First-principles data

Crystal  Space group  System  Functional  Remark  Surface energy σ [J m⁻²]
K2PtH4  I4/mmm  (100) surface plane, d_slab = 8.5 Å  LDA  doubtful: it includes the strain energy of another functional's geometry  0.34